At the DFT (r2SCAN) level, a (100) film of TiCo4Ge6 (about 9 Å thick (on the ordered crystal's own axes), with Pd for the outermost Co) shows a work function of 4.64 eV.
According to SCAN+rVV10, IrSn4 [P4/nbm] has a density of states within about 0.4 eV of the Fermi level of 0.326 states/eV per atom.
According to r²SCAN+SOC, a substitutional N impurity at the C site (next to 3 Nb and 3 Ta) in rhombohedral VNb2TaC4 [R-3m, rhombohedral] (substitution level 1/16) has a substitution energy of -0.96 eV.
According to AM05, a neutral vacant Pd site (site 2 of 3) in tetragonal Ca2Pd4Ga3Sb [P-4m2, tetragonal] (30-atom supercell, referenced to the pure elements) (remark: doubtful: it includes the strain energy of another functional's geometry) has a formation energy of 1.24 eV.
According to DFT (PBEsol), monoclinic FePt2Ni6(100) [C2/m, monoclinic] (7.7-Å-thick slab) has a density of states within about 0.2 eV of the Fermi level of 1.371 states/eV per atom, a spin polarisation near the Fermi level of -66.79 % and a largest spin moment on one atom of 2.837 μB.
At the HSEsol level, the (11-20) surface of Au3Zn [P-6m2] (5.8 Å film) shows a calculated band gap of 0.00 eV.
At the SOGGA level, hexagonal RuCu(11-20) [P-6m2, hexagonal] (6.5-Å-thick slab) shows a work function of 4.60 eV.
According to hybrid DFT (HSE06), cubic HfFeRhAl(110) [F-43m, cubic] (4.3-Å-thick slab) has a density of states within about 0.2 eV of the Fermi level of 0.415 states/eV per atom, a spin polarisation near the Fermi level of -25.74 % and a largest spin moment on one atom of 2.601 μB.
At the MACE-MPA-0 (machine-learned potential) level, BaLa8Ir4 [C2/m] (remark: without LO-TO splitting) shows a highest zone-center phonon frequency of 138 cm⁻¹.
At the rVV10 level, monoclinic In2Po5 [C2/m, monoclinic] shows a shear modulus (Hill average) of 11.05 GPa, a Young's modulus (Hill average) of 28.71 GPa and a Poisson's ratio (Hill average) of 0.299.
At the hybrid DFT (HSE06) level, a neutral vacant In site (next to 1 As, 2 P and 1 Sb) in orthorhombic In8P6AsSb [Amm2, orthorhombic] (32 atoms per supercell) shows a calculated gap between filled and empty levels of 0.000 eV.
At the DFT (PBEsol) level, a substitutional Ti impurity at the Nb site in trigonal Mg3Nb6O11 [P-3m1, trigonal] (substitution level 1/12) shows a substitution energy of -0.73 eV.
At the DFT (LDA) level, N substituting for Se (site 3 of 3) in a sheet of In8Te2Se3S3 (1 in 6) (remark: doubtful) shows an electron affinity of 5.32 eV.
At the SevenNet-0 (machine-learned potential) level, trigonal Ba2TiMnSe6(10-10) [P-3m1, trigonal] (18.0-Å-thick slab) (remark: not the ground state) shows a surface energy of 0.17 J/m².
At the hybrid DFT (HSE06) level, orthorhombic CdHg6SeS6 [Imm2, orthorhombic] shows a formation energy of -0.33 eV per atom.
At the PBEsol+SOC level, a neutral vacant Cd site in rhombohedral Cm3CdO4 [R-3m, rhombohedral] (32 atoms per supercell) shows a net spin moment of the cell of 0.221 μB, a largest spin moment on one atom of 6.378 μB and a largest orbital moment on one atom, in size of 0.137 μB.